Calculated properties

At the r2SCAN level, In₂Cd₂AuRh in No. 123 (superlattice with a 2 + 2 repeat) shows an energy of formation of -0.24 eV per atom.

According to SOGGA, HfZrCdC in Amm2 (1 + 1 superlattice) (remark: doubtful: it includes the strain energy of another functional's geometry) has an energy of formation of -0.63 eV per atom.

According to PET-OMat-S (machine-learned potential), Mn2FeGa in P4/mmm (remark: doubtful: it relaxed to a cell whose proportions differ from the given one's by over 8%) has an energy of formation of -0.07 eV per atom.

According to PBEsol, Sn₂Au₂Ca in No. 12 has an energy of formation of -0.52 eV per atom.

According to PET-OMat-S (machine-learned potential), Ni₃Cu₃Rh₂ in No. 59 (superlattice with a 2 + 2 repeat) has an energy of formation of 0.05 eV per atom.

At the PET-OMat-S (machine-learned potential) level, Cd₃Mg₃SeSTe₄ in No. 8 (superlattice with a 2 + 2 repeat) shows an energy of formation of -0.77 eV per atom.

According to HSE06, ordered Hf₀.₅Zr₀.₅NiCuAl in No. 156 (superlattice with a 1 + 1 repeat) has an energy of formation of -0.51 eV per atom.

According to PBEsol+D3(BJ), ordered Hg₀.₅Cd₀.₅S₀.₅Se₀.₅ in No. 160 (remark: doubtful: it includes the strain energy of another functional's geometry) has an energy of formation of -0.39 eV per atom.